Calculated properties

crystal & system & method & remark & r‡(Hf–N) for the reacting atoms [Å] & r‡(Hf–Ru) for the reacting atoms [Å] & r‡(N–Ru) for the reacting atoms [Å] \\
\hline
bare (0001) face of ruthenium & reaction Hf(NMe2)4 → Hf(NMe2)3* + NMe2* (Hf(NMe2)4 = tetrakis(dimethylamido)hafnium) at a full inhibitor layer of C6H6 (bound by C6H6 → C6H6*; 2.5 per nm²), less one molecule per cell,, 1.57 nm² cell & r2SCAN+rVV10 & the inhibitors move aside, over an unknown barrier & 2.61 & 3.16 & 2.64 \\